First-principles data

monoclinic ZrSnPtS6 (Cm), 2D sheet, 2 monolayers; MS-B86bl; E_vac − E_CBM: 4.89 eV
orthorhombic Ca2BN2F (Pnma), (0 0 1)-oriented surface, 14.9 Å thick layer; GGA-PBEsol; E_vac − E_CBM: 2.17 eV
cubic NaBa2RuO6 (Fm-3m), (1 1 0)-oriented surface, 11.6 Å thick layer; HSE (remark: doubtful); E_vac − E_CBM: 5.02 eV
monoclinic Pb3Sn2Se2Te3 (C2/m), (1 1 0)-oriented surface, 8.3 Å thick layer; rSCAN; E_vac − E_CBM: 3.88 eV